Crystal	Space group	Theory	Remark	ΔE_mix vs. Fm-3m MgO and Fm-3m ZnO [meV per atom]
tetragonal MgO2Zn	P4/mmm	PBE	doubtful: it includes the strain energy of another functional's geometry	-6.722